First-principles data

LDA predicts that wurtzite AlN doped with 16.7% Sc on the cation sites ((0001) growth plane, +2% biaxial strain, disorder represented by a single quasi-random Al₄₀Sc₈N₄₈ supercell) (remark: not checked against measurements) has a cell length a of 3.226 Å and a c-axis length of 4.847 Å.

r²SCAN-D4//ωB97X-D3(BJ) predicts that Cl⁻ formation from gaseous IrClBr by electron-induced ion-pair dissociation, leaving IrBr⁺ (remark: not checked against measurements) has a thermochemical threshold at 0 K of 9.38 eV.

r2SCAN predicts that a Zn atom (bonded to 4 O; 3.48 Å from the defect) at interstitial H (charge +1; as a hydroxyl; nearest metals Zn at 2.7 Å, Zn at 2.7 Å, Zn at 2.7 Å, Zn at 3.5 Å and In at 3.8 Å) in low-density amorphous InGaZnO₄ (5.24 g/cm³) (remark: such values missed their lab check; a learned potential made the glass) has a ⁶⁷Zn NQCC (C_Q) of 28.0 MHz and an EFG asymmetry parameter η of 0.43.

harmonic transition-state theory on r²SCAN+rVV10//rev-vdW-DF2 predicts that the reaction SiH3Cl* → SiH3* + Cl* on Si-terminated C54-TiSi2(111) precovered with 10.3 Cl per nm² (cell cross-section 1.36 nm^2) (remark: the same calculation in rev-vdW-DF2 missed its lab check on clean surfaces' barriers; the surface itself rearranges; the layer rearranges into a lower form than its reference; the layer has a lower arrangement that the search missed; the barrier may be too high, as the path starts above the reactants' lowest state; counts from the reactant's rearranged layer; the top may be too high, as its layer is in a higher form than the reactant's; may include a further rebuilding of the surface) has a log10 of the forward rate constant in s⁻¹ at 200 °C of -15.4, a log10 of the forward rate constant in s⁻¹ at 300 °C of -10.9, a log10 of the forward rate constant in s⁻¹ at 400 °C of -7.8 and a log10 of the reverse rate constant in s⁻¹ at 300 °C, per site at unit coverages of -3.3.